DFT results

ordered Mg₀.₅Zn₀.₅PdAl (P3̄m1)
functional: DFT-r2SCAN
unscreened Drude plasma frequency ħω_p: 6.86 eV
smallest eigenvalue of the unscreened plasma frequency tensor: 5.79 eV
lowest plasmon energy: 15.55 eV
plasmonic figure of merit −ε′/ε″ at 633 nm: 0.38
solar absorptance α_s (opaque): 30 %
T_lum (film thickness 10 nm): 23 %

Sc₂PtZn (P4/mmm)
functional: DFT-r2SCAN
modulus of rigidity (G): 50.0 GPa
Young modulus: 130 GPa
lateral contraction ratio ν: 0.30
mass density: 8.06 g/cm3
bulk modulus −V(∂P/∂V): 108 GPa
universal anisotropy index (5G_V/G_R + K_V/K_R − 6): 0.63

In₂CrTeO₈ (Cmmm)
functional: r2SCAN shifted to the HSE06 gap
refractive index along the a axis at 589 nm: 2.35
refractive index n_b at 589 nm: 1.97
refractive index along the c axis at 589 nm: 2.19

Ca₃Rh₄Sn₂ (C2/m)
functional: DFT-r2SCAN
elastic tensor component C46: 3.3 GPa